First-principles data

Task: estimate the DFT (r2SCAN) result for a Sr₂SiO₃Cl₂(100) slab (I4/m) (top layer half a plane of Sr₄O₄Cl₂, then Si).
Answer: surface energy σ 0.7 J m-2

Task: estimate the DFT (r2SCAN) result for the (110) face of magnesium gallium oxide (MgGa₅O₈) (F-43m) (top layer half a plane of O, then half a plane of Ga, half a plane of O and MgGa₃O₄).
Answer: surface energy σ 0.9 J m-2